{"compound": "ZrScLa2N4", "space_group": "Imma, #74", "method": "r²SCAN", "enthalpy of formation [eV atom⁻¹]": -1.7}
{"compound": "Ag12Cd12ScGa11Te36", "space_group": "Cm", "system": "no spin", "method": "r2SCAN+rVV10", "enthalpy of formation [eV atom⁻¹]": -0.4}
{"compound": "Mg15BeS16", "space_group": "I-43m", "method": "r2SCANh", "enthalpy of formation [eV atom⁻¹]": -1.6}
{"compound": "Nb2S3", "space_group": "Pnma", "method": "r²SCAN", "enthalpy of formation [eV atom⁻¹]": -1.3}
{"compound": "Lu2Ca4O7", "space_group": "Cmcm, #63", "method": "r²SCAN", "enthalpy of formation [eV atom⁻¹]": -3.4}
{"compound": "Cd3SF4", "space_group": "R-3m", "method": "r2SCAN+rVV10", "enthalpy of formation [eV atom⁻¹]": -2.1}
{"compound": "In3Pt2", "space_group": "P-3m1, #164", "method": "r²SCAN", "enthalpy of formation [eV atom⁻¹]": -0.6}
{"compound": "Sr2Na3SbO6", "space_group": "Fddd, #70", "method": "r²SCAN", "enthalpy of formation [eV atom⁻¹]": -2.2}
{"compound": "CaLiNaSiTe4", "space_group": "P21/m, #11", "method": "HSE", "enthalpy of formation [eV atom⁻¹]": -0.8}
{"compound": "NaTi5O4", "space_group": "P63/mmc", "method": "r2SCAN+rVV10", "enthalpy of formation [eV atom⁻¹]": -2.3}
{"compound": "Zn15Sn16GeAs8P24", "space_group": "P1", "method": "r2SCANh", "enthalpy of formation [eV atom⁻¹]": -0.2}
{"compound": "Ni2ThSi2", "space_group": "I4/mmm, #139", "method": "r²SCAN", "enthalpy of formation [eV atom⁻¹]": -0.9}